Calculated properties

[r²SCAN] magnesium chromium sulfide (MgCr5S8) in I-4m2: ρ = 3.48 g/cc, signed distance to the hull of all other phases (positive above) = 19 meV per atom, crystal binding energy relative to isolated atoms = 4.17 eV/atom
[r²SCAN+rVV10] intermetallic La21Ga20 in Cmmm: ρ = 6.12 g/cc, signed distance to the hull of all other phases (positive above) = 43 meV per atom, crystal binding energy relative to isolated atoms = 4.28 eV/atom, N(EF) = 0.66 per eV per atom
[r²SCAN+rVV10] yttrium silicide (YSi3) in Cmcm: ρ = 3.80 g/cc, crystal binding energy relative to isolated atoms = 5.07 eV/atom, N(EF) = 0.302 per eV per atom
[r²SCAN+rVV10] tantalum cobalt gallium antimonide (Ta2Co2GaSb) in I-42d: ρ = 11.51 g/cc, signed distance to the hull of all other phases (positive above) = 3 meV per atom, crystal binding energy relative to isolated atoms = 5.76 eV/atom
[r²SCAN] intermetallic Y7Ir6 in P4/mmm: ρ = 10.51 g/cc, signed distance to the hull of all other phases (positive above) = 58 meV per atom, crystal binding energy relative to isolated atoms = 6.31 eV/atom, N(EF) = 0.38 per eV per atom
[r²SCAN] MgRh2Ge2 in P-3m1: ρ = 7.77 g/cc, signed distance to the hull of all other phases (positive above) = 127 meV per atom, crystal binding energy relative to isolated atoms = 4.53 eV/atom, N(EF) = 0.45 per eV per atom
[r²SCAN+rVV10] intermetallic BaLa2Pt2Ga3 in R-3m: ρ = 7.98 g/cc, crystal binding energy relative to isolated atoms = 4.93 eV/atom, N(EF) = 0.768 per eV per atom
[r²SCAN] La2BC in C2/m: ρ = 5.15 g/cc, signed distance to the hull of all other phases (positive above) = 6 meV per atom, crystal binding energy relative to isolated atoms = 5.82 eV/atom, N(EF) = 0.63 per eV per atom
[r²SCAN] Sc4Se5 in I4/m: ρ = 4.79 g/cc, signed distance to the hull of all other phases (positive above) = 15 meV per atom, crystal binding energy relative to isolated atoms = 5.13 eV/atom, N(EF) = 0.43 per eV per atom
[r²SCAN] LiCaYMoO6 in Pc: ρ = 4.75 g/cc, signed distance to the hull of all other phases (positive above) = 44 meV per atom, crystal binding energy relative to isolated atoms = 5.94 eV/atom
[r²SCAN+rVV10] silver aluminum tin sulfide (AgAlSn2S4) in P2_1/c: ρ = 4.46 g/cc, signed distance to the hull of all other phases (positive above) = 43 meV per atom, crystal binding energy relative to isolated atoms = 3.94 eV/atom
[r²SCAN+rVV10] aluminum oxide (Al7O2) in P-3m1: ρ = 3.04 g/cc, crystal binding energy relative to isolated atoms = 4.70 eV/atom, N(EF) = 0.268 per eV per atom